DFT results

We ran rev-vdW-DF2 on Si2H6 adsorbed on Ru(0001) precovered with 3.1 Me-amd per nm² (1.59 nm² cell, Me-amd: N,N'-dimethylacetamidinate) (remark: an adsorbed state may be short-lived; only a state on top of the layer, and a chemisorbed one may have been missed; it may split as it lands) and found that its longest Si-H bond length within the adsorbate is 1.50 Å and its Si-Si bond length within the adsorbate is 2.34 Å. We ran rev-vdW-DF2 on Si3H8 adsorbed on the F-precovered Si-terminated C54-TiSi2(111) surface (15.4 F/nm²) (A = 1.36 nm²) (remark: the surface itself rearranges; the layer rearranges into a lower form than its reference; an adsorbed state may be short-lived; it may split as it lands; the layer has a lower arrangement that the search missed; may include a further rebuilding of the surface) and found that its longest Si-H bond length within the adsorbate is 1.50 Å and its Si-Si bond length within the adsorbate is 2.35 Å.